{"compound": "CrMo3C2", "space_group": "Fmm2", "method": "DFT-r2SCAN", "calculated density [g cm⁻³]": 9.055, "nearest-neighbor distance averaged over all atoms [Å]": 2.267, "cell parameter a [Å]": 5.004, "cell parameter along the b axis [Å]": 7.322, "lattice constant c [Å]": 7.285, "average nearest-neighbor distance around Cr (CN = 4) [Å]": 2.269}
{"compound": "Ba₂AuTe₂F₂", "space_group": "P4̄m2, #115", "system": "substitutional Sb on the Te site, 1 in every 8 substituted", "method": "optB88-vdW", "remark": "doubtful: it includes the strain energy of another functional's geometry", "energy of substitution [eV]": 0.99}
{"compound": "HfGe₄SiN₈", "space_group": "R3m, #160", "system": "neutral Ge-site vacancy (6-fold site), 28-atom simulation cell, with respect to the elemental phases", "method": "DFT-r2SCAN", "remark": "doubtful: it includes the strain energy of another functional's geometry", "E_f [eV]": 6.43}
{"compound": "Sn₃O₄", "space_group": "P2₁/c, #14", "method": "r2SCAN+rVV10", "mean atomic volume [Å^3/atom]": 16.1}
{"compound": "RhAg₃Zn₄ (110)", "space_group": "P4/mmm, #123", "system": "6.5 Å thick film", "method": "DFT-HSE06", "WF [eV]": 4.43}
{"compound": "Cu₄GaP₁₀", "space_group": "R3m, #160", "system": "substitutional Ag on the Cu site (6-fold site), 1 in every 8 substituted", "method": "PET-OMat-S (machine-learned potential)", "energy of substitution [eV]": 0.12}
{"compound": "AlSnS₂ (112̄0)", "space_group": "R3̄m, #166", "system": "6.9 Å thick film", "method": "DFT-HSE06", "remark": "doubtful: it includes the strain energy of another functional's geometry", "surface energy per unit area [J/m²]": 0.29}
{"compound": "ScNi₄As₂", "space_group": "P4₂/mnm, #136", "system": "substitutional Zr on the Sc site, 1 in every 4 substituted", "method": "OFR2", "average DOS within approximately ±0.4 eV of the Fermi level [states/eV per atom]": 0.734}
{"compound": "Ca₂Zn₄InGa₃", "space_group": "P4̄m2, #115", "system": "neutral Zn-site vacancy (site 1 of 3), supercell of 30 atoms", "method": "DFT-r2SCAN", "average DOS within approximately ±0.4 eV of the Fermi level [states/eV per atom]": 0.353}
{"compound": "Ni2Au2In", "space_group": "C2/c", "system": "Sn substituting for In, 1 in 6", "method": "DFT-r2SCAN", "average DOS within approximately ±0.4 eV of the Fermi level [states/eV per atom]": 0.614}
{"compound": "Co₄PtAl₅ (110)", "space_group": "P4/mmm, #123", "system": "7.9 Å thick film", "method": "DFT-PBEsol", "surface energy per unit area [J/m²]": 2.30}
{"compound": "Ga₇AlP₈", "space_group": "R3m, #160", "system": "substitutional Zn on the Ga site (site 1 of 7), 1 in every 21 substituted", "method": "DFT-r2SCAN", "cell parameter a [Å]": 3.857, "lattice constant c [Å]": 75.49, "⟨d⟩ from the doped site to its 4 NNs [Å]": 2.351, "lattice volume change on a per-atom basis [%]": -0.155}
{"compound": "Hf6In2N", "space_group": "Fm-3m", "system": "neutral Hf vacancy, 36-atom cell, from the pure elements", "method": "DFT-HSE06", "remark": "doubtful: it includes the strain energy of another functional's geometry", "E_f [eV]": 2.10}
{"compound": "Cs₂Rb₂HgBi₂ (112̄0)", "space_group": "R3̄m, #166", "system": "9.5 Å thick film", "method": "DFT-PBEsol", "surface energy per unit area [J/m²]": 0.21}
{"compound": "Ca₂HfO₄", "space_group": "Pbam, #55", "system": "substitutional Zr on the Hf site, 1 in every 4 substituted", "method": "DFT-HSE06", "calculated largest spacing between adjacent energy levels near the Fermi level [eV]": 5.456, "calculated E_gap (HOMO-LUMO) [eV]": 5.456}
{"compound": "Ge₇Si₉", "space_group": "Cm, #8", "system": "substitutional As on the Si site (site 9 of 9), 1 in every 27 substituted", "method": "DFT-HSE06", "calculated largest spacing between adjacent energy levels near the Fermi level [eV]": 0.922, "calculated E_gap (HOMO-LUMO) [eV]": 0.000}
{"compound": "ScNiSn (101̄0)", "space_group": "P6̄2m, #189", "system": "18.5 Å thick film", "method": "DFT-PBEsol", "average DOS within approximately ±0.2 eV of the Fermi level [states/eV per atom]": 0.520}
{"compound": "Sc₂ZrIn (100)", "space_group": "I4/mmm, #139", "system": "10.9 Å thick film", "method": "MACE-MPA-0 (machine-learned potential)", "surface energy per unit area [J/m²]": 1.27}
{"compound": "LiTcF₆", "space_group": "Fm3̄m, #225", "method": "PBEsol+DMFT", "maximum long-time d-shell magnetic moment in the paramagnetic phase [μ_B]": 1.807, "max. d-shell μ_inst [μ_B]": 2.142}
{"compound": "BaAlInPo4", "space_group": "I222", "method": "DFT-r2SCAN", "electron effective mass m* [m_e]": 0.25}
{"compound": "V₅Pd", "space_group": "C2/m, #12", "system": "substitutional Nb on the vanadium site (site 2 of 3), 1 in every 20 substituted", "method": "HISS", "average DOS within approximately ±0.4 eV of the Fermi level [states/eV per atom]": 0.679}
{"compound": "ZrSn4S2Se8", "space_group": "P3m1", "system": "neutral Se vacancy (site 5 of 8), 45-atom cell", "method": "r2SCAN+D3(BJ)", "calculated largest spacing between adjacent energy levels near the Fermi level [eV]": 0.517, "calculated E_gap (HOMO-LUMO) [eV]": 0.517}
{"compound": "TaNbP2", "space_group": "C2", "system": "Ti substituting for Ta (site 2 of 2), 16.7% Ti", "method": "DFT-PBEsol", "calculated E_gap (HOMO-LUMO) [eV]": 0.000}
{"compound": "Ti₅In", "space_group": "Cmmm, #65", "method": "DFT-r2SCAN", "average DOS within approximately ±0.2 eV of the Fermi level [states/eV per atom]": 1.269}